Calculated properties

Ru(0001)/MgF2(101) by r²SCAN+rVV10 (remark: this method failed a lab check: a work of adhesion's change between two substrates) → work of separation 0.71 J/m², work of adhesion (at most twice the metal's surface energy) 0.71 J/m², contact angle 141 degrees
orthorhombic ScAlN2(110) [wurtzite (10-10)]/cubic SiC2N4(110) junction by r²SCAN+rVV10 with HSE06 band edges → valence offset (film less substrate) 0.94 eV, conduction offset (film less substrate) -0.41 eV
Rh2P on Si(001) by r²SCAN → interface energy 0.10 J/m²
P42/mnm MoO2(100) on R-3c PrAlO3(10-14) by r²SCAN+rVV10 with HSE06 band edges (remark: this method failed a lab check: a barrier's change between two metals on one substrate; 4f levels left out) → electron barrier 2.06 eV, hole barrier 3.39 eV
trigonal MgBe2N2(0001) with a trigonal La2O2S(0001) overlayer by r²SCAN+rVV10 → work of separation 0.64 J/m², shortest distance across 1.74 Å, interface dipole -0.82 eV
substitutional Bi on the Ge site at the NiGe(010)/Ge(001) interface, sheet concentration of 1.55×10¹⁴ atoms/cm² by r²SCAN (remark: the Fermi level reaches a band edge; an idealized interface; this method failed its lab check) → electron barrier 0.23 eV, hole barrier 0.13 eV
PbSn0.5Ti0.5O3/YAl0.5Lu0.5O3 on YAl0.5Lu0.5O3(001) by a dielectric-dependent hybrid with spin–orbit coupling → hole barrier from the first layer into the second 0.733 eV, calculated first layer's gap 3.027 eV, calculated second layer's gap 7.214 eV
IrSn/In2AsP(001) contact by r²SCAN → interface energy 0.82 J/m²
CuS2/4H-SiC(0001) contact by r²SCAN with HSE06 band edges (remark: this method failed its lab check) → electron barrier 0.70 eV, hole barrier 2.44 eV
chalcopyrite MgGeAs2(110) with a β-Mn-type Mo3Al2C(100) overlayer by r²SCAN+rVV10 → shortest distance across 1.95 Å, interface dipole -0.25 eV
SnSe2 monolayer/Nb(110) by r²SCAN+rVV10 with HSE06 band edges (remark: the sheet didn't stay whole; this method failed a lab check: a barrier's change between two contacts, against spectra) → electron barrier 0.634 eV, hole barrier 0.801 eV
Cu(001)/Ta3N5(110) by r²SCAN+rVV10 (remark: this method failed its lab check) → work of separation 1.64 J/m², work of adhesion (at most twice the metal's surface energy) 1.64 J/m², contact angle 101 degrees